Simulation summary

Formula & Symmetry & System & Theory & Remark & Result \\
\hline
cubic WMn₂Si (110) surface & Fm3̄m, cubic & slab thickness = 6.1 Å & r2SCAN & doubtful & vacuum work function 4.62 eV \\
Mn₂CoO₆ & - & two-dimensional crystal & r2SCAN+rVV10 & - & electron affinity χ 7.63 eV \\